DFT results

| Crystal | Symmetry | System | Functional | Workfunction [eV] |
|---|---|---|---|---|
| Au$_{4}$Al | P2$_{1}$3 | (001) slab, 13.8 Å film | r2SCAN+SOC | 4.87 |